DFT results

ferroelectric orthorhombic HfO₂, Hᵢ defect, net spin 1 μB at charge 0 and 0 μB at charge -1, in a metastable form at charge 0
functional: DD-r2SCAN
remark: one charge is never the lowest (negative U); such values missed their lab check
Franck–Condon shift dFC in charge state 0, from the geometry of charge state -1: 1.93 eV
Huang–Rhys factor on the q = 0 potential energy surface, starting from the q = -1 structure: 66
effective harmonic phonon energy of the q = 0 potential energy curve in the 0/-1 configuration coordinate diagram: 26 meV
Franck–Condon shift dFC in charge state -1, from the geometry of charge state 0: 2.46 eV
Huang–Rhys factor on the q = -1 potential energy surface, starting from the q = 0 structure: 74
effective harmonic phonon energy of the q = -1 potential energy curve in the 0/-1 configuration coordinate diagram: 31 meV